We ran r2SCAN on HSE06 geometries on the Ga_{Mg}-Li_{Mg} complex in MgO (charge -1, spin 1/2, about C2v symmetry, nucleus: O with 5 Mg at 2.05 to 2.12 Å and 1 Ga at 2.18 Å, 2.18 Å from the atom with the most spin, mean of 2 alike) (remark: this charge is never the stable one) and found that its quadrupole coupling eQVzz/h of ¹⁷O is -1.17 MHz and its net spin on the atom (in its Voronoi cell) is 0.074 electrons. We ran r2SCAN on HSE06 geometries on the Ge_{Zr}-V_{O} complex in monoclinic ZrO2 (P21/c) (charge +1, spin 1/2, on the O site with 3 Zr at a mean 2.09 Å, about C1 symmetry, nucleus: O with 1 Ge at 1.82 Å and 2 Zr at 2.07 to 2.18 Å, 1.82 Å from the atom with the most spin) (remark: this charge is never the stable one) and found that its quadrupole coupling eQVzz/h of ¹⁷O is -3.69 MHz and its net spin on the atom (in its Voronoi cell) is 0.074 electrons. When the Si_{Hf}-V_{O} complex in hafnon (HfSiO4) (charge +1, spin 1/2, about Cs symmetry, nucleus: O with 1 Si at 1.63 Å and 2 Hf at 2.09 to 2.31 Å, 3.27 Å from the atom with the most spin, mean of 2 alike) is calculated with PBEsol on HSE06 geometries (remark: this charge is never the stable one; the sign means little, as η is near 1), the quadrupole coupling eQVzz/h of ¹⁷O is -2.64 MHz. We ran r2SCAN on HSE06 geometries on the Al_{Zr}-La_{Hf} complex in HfZrO4 (Pc) (polar orthorhombic phase, Hf and Zr in alternate (001) planes, charge -1, spin 1/2, about C1 symmetry, nucleus: O with 2 Hf at 2.04 to 2.14 Å and 1 Zr at 2.16 Å, 4.6 Å from the atom with the most spin) (remark: this charge is never the stable one) and found that its quadrupole coupling eQVzz/h of ¹⁷O is 1.30 MHz and its net spin on the atom (in its Voronoi cell) is 0.036 electrons. When the Al_{Si}-O_{N} complex in sinoite (Si2N2O) (charge -1, spin 1/2, about C1 symmetry, nucleus: O with 2 Si at 1.62 to 1.63 Å, 3.54 Å from the atom with the most spin) is calculated with r2SCAN on HSE06 geometries (remark: this charge is never the stable one), the quadrupole coupling eQVzz/h of ¹⁷O is -5.21 MHz and the net spin on the atom (in its Voronoi cell) is 0.037 electrons. When the Nb_{Hf}-S_{O} complex in monoclinic HfO2 (charge -1, spin 1, on the O site with 3 Hf at a mean 2.08 Å, about C1 symmetry, nucleus: O with 3 Hf at 2.12 to 2.23 Å and 1 Nb at 2.24 Å, 2.24 Å from the atom with the most spin) is calculated with r2SCAN on HSE06 geometries, the quadrupole coupling eQVzz/h of ¹⁷O is -1.41 MHz and the net spin on the atom (in its Voronoi cell) is 0.056 electrons. We ran DD-PBE0 on HSE06 geometries on the point defect Ca_{Y} in cubic Y2O3 (Ia-3) (charge 0, spin 1/2, on the Y site with 6 O at a mean 2.28 Å, about C1 symmetry, nucleus: O with 4 Y at 2.25 to 2.33 Å, 2.84 Å from the atom with the most spin) (remark: a lower, rearranged state exists; the sign means little, as η is near 1) and found that its quadrupole coupling eQVzz/h of ¹⁷O is 0.81 MHz. We ran r2SCAN on HSE06 geometries on the point defect Ir_{Ga} in β-Ga2O3 (C2/m) (charge +2, spin 1, on the Ga site with 6 O at a mean 2.00 Å, about Cs symmetry, nucleus: O with 1 Ir at 1.91 Å and 2 Ga at 1.92 Å, 1.91 Å from the atom with the most spin) and found that its quadrupole coupling eQVzz/h of ¹⁷O is 5.04 MHz and its net spin on the atom (in its Voronoi cell) is 0.211 electrons. When the F_{O}-Mg_{Al} complex in θ-Al2O3 (C2/m) (charge +1, spin 1/2, on the O site with 3 Al at a mean 1.83 Å and the Al site with 6 O at a mean 1.93 Å, about C1 symmetry, nucleus: O with 2 Al at 1.83 to 1.98 Å and 1 Mg at 2.10 Å, with the most spin) is calculated with r2SCAN on HSE06 geometries (remark: HSE06, which gave the structure, may spread the hole too far), the quadrupole coupling eQVzz/h of ¹⁷O is -9.38 MHz and the net spin on the atom (in its Voronoi cell) is 0.595 electrons. When Mn on Sn's site in rutile SnO2 (P42/mnm) (charge -1, spin 2, about C2h symmetry, nucleus: O with 2 Sn at 2.00 to 2.01 Å and 1 Mn at 2.12 Å, 2.12 Å from the atom with the most spin, mean of 2 alike) is calculated with r2SCAN on HSE06 geometries, the quadrupole coupling eQVzz/h of ¹⁷O is 5.59 MHz and the net spin on the atom (in its Voronoi cell) is 0.059 electrons. We ran hybrid DFT (HSE06) on the point defect Y_{Ti} in rutile TiO2 (P42/mnm) (charge 0, spin 1/2, about C1 symmetry, nucleus: O with 3 Ti at 1.95 to 1.99 Å, 2.73 Å from the atom with the most spin) (remark: the sign means little, as η is near 1) and found that its quadrupole coupling eQVzz/h of ¹⁷O is 1.83 MHz and its field-gradient asymmetry η is 0.90. When the Cu_{Zn}-In_{Zn} complex in ZnO (charge +1, spin 1/2, about C1 symmetry, nucleus: O with 2 Zn at 1.99 Å, 1 In at 2.03 Å and 1 Cu at 2.14 Å, 2.14 Å from the atom with the most spin) is calculated with r2SCAN on HSE06 geometries, the quadrupole coupling eQVzz/h of ¹⁷O is -2.03 MHz and the net spin on the atom (in its Voronoi cell) is 0.006 electrons. When the N_{O}-Na_{i} complex in alpha-quartz SiO2 (charge -1, spin 1/2, about C1 symmetry, nucleus: O with 2 Si at 1.63 Å, 4.08 Å from the atom with the most spin) is calculated with r2SCAN on HSE06 geometries (remark: this charge is never the stable one), the quadrupole coupling eQVzz/h of ¹⁷O is -5.17 MHz and the net spin on the atom (in its Voronoi cell) is 0.019 electrons. We ran r2SCAN on HSE06 geometries on the point defect Ir_{Ti} in antiferrodistortive SrTiO3 (charge +1, spin 1, about C1 symmetry, nucleus: O with 1 Ir at 1.89 Å, 1 Ti at 2.11 Å and 3 Sr at 2.68 to 2.79 Å, 1.89 Å from the atom with the most spin) (remark: some of the distortion may be the host's own) and found that its quadrupole coupling eQVzz/h of ¹⁷O is -3.86 MHz and its net spin on the atom (in its Voronoi cell) is 0.264 electrons. We ran r2SCAN on HSE06 geometries on the F_{O}-H_{i} complex in ZrSiO4 (I41/amd) (charge -1, spin 1/2, about C1 symmetry, nucleus: O with 1 Si at 1.61 Å and 2 Zr at 2.20 to 2.23 Å, 2.23 Å from the atom with the most spin) (remark: the sign means little, as η is near 1) and found that its quadrupole coupling eQVzz/h of ¹⁷O is -2.47 MHz. When the As_{Ge}-V_{O} complex in rutile GeO2 (P42/mnm) (charge 0, spin 1/2, about Cs symmetry, nucleus: O with 3 Ge at 1.85 to 1.94 Å, 1.94 Å from the atom with the most spin) is calculated with r2SCAN on HSE06 geometries (remark: this charge is never the stable one), the quadrupole coupling eQVzz/h of ¹⁷O is 7.58 MHz and the net spin on the atom (in its Voronoi cell) is 0.067 electrons. We ran r2SCAN on HSE06 geometries on the point defect Rh_{In} in bixbyite In2O3 (charge +1, spin 1/2, on the In site with 6 O at a mean 2.18 Å, about Ci symmetry, nucleus: O with 1 Rh at 2.00 Å and 3 In at 2.21 to 2.28 Å, 2.0 Å from the atom with the most spin, mean of 2 alike) and found that its quadrupole coupling eQVzz/h of ¹⁷O is -4.28 MHz and its net spin on the atom (in its Voronoi cell) is 0.042 electrons.